[r²SCAN+rVV10] Mg5Bi2Te2 in No. 164: density = 4.89 g/cm³, energy above competing phases = 38 meV/atom, cohesive energy = 2.72 eV/atom
[r2SCAN meta-GGA] Sc3MgAs4 in Pm-3m: density = 4.61 g/cm³, energy above competing phases = 102 meV/atom, cohesive energy = 4.41 eV/atom, states at Fermi level = 0.45 per eV per atom
[r²SCAN+rVV10] NbMoPt6 in No. 123: density = 18.49 g/cm³, energy above competing phases = 34 meV/atom, cohesive energy = 6.69 eV/atom, states at Fermi level = 0.61 per eV per atom
[r2SCAN meta-GGA] K3Ga3As4O12 in I-43d: density = 3.24 g/cm³, energy above competing phases = -1 meV/atom, cohesive energy = 4.36 eV/atom
[r2SCAN meta-GGA] MgSb2O6 in No. 162: density = 5.75 g/cm³, energy above competing phases = 72 meV/atom, cohesive energy = 4.53 eV/atom; vs expt.: MgSb2O6 (bystromite, P42/mnm): density 5.7 g/cm³
[r²SCAN+rVV10] SrLaCuSe3 in No. 62: density = 5.87 g/cm³, energy above competing phases = 13 meV/atom, cohesive energy = 4.90 eV/atom
[r2SCAN meta-GGA] Li5Zn2N3 in R-3m: density = 3.47 g/cm³, energy above competing phases = 19 meV/atom, cohesive energy = 2.95 eV/atom
[r²SCAN+rVV10] MgBe4Se3S2 in No. 36: density = 3.43 g/cm³, cohesive energy = 4.27 eV/atom
[r2SCAN meta-GGA] FeB2 in No. 51: density = 5.54 g/cm³, energy above competing phases = 89 meV/atom, cohesive energy = 5.77 eV/atom, states at Fermi level = 0.35 per eV per atom
[r2SCAN meta-GGA] PrCoGe in No. 129, no spin: density = 7.54 g/cm³, states at Fermi level = 0.751 per eV per atom
[r2SCAN meta-GGA] TiTa2O7 in No. 46: density = 7.50 g/cm³, energy above competing phases = 37 meV/atom, cohesive energy = 7.17 eV/atom
[r2SCAN meta-GGA] Ca2GdTaO6 in No. 4: density = 6.49 g/cm³, energy above competing phases = -1 meV/atom, cohesive energy = 6.76 eV/atom
[r²SCAN+rVV10] K8Na2In2OS7 in P1: density = 2.52 g/cm³, energy above competing phases = 31 meV/atom, cohesive energy = 3.29 eV/atom
[r²SCAN+rVV10] MgGaS2Cl in No. 160: density = 3.06 g/cm³, energy above competing phases = 7 meV/atom, cohesive energy = 3.89 eV/atom
[r2SCAN meta-GGA] Co5Ir4 in No. 63: density = 15.74 g/cm³, energy above competing phases = 33 meV/atom, cohesive energy = 5.76 eV/atom, states at Fermi level = 0.69 per eV per atom
[r2SCAN meta-GGA] RaHo2Th(OH)12 in P-6: density = 6.05 g/cm³, energy above competing phases = 53 meV/atom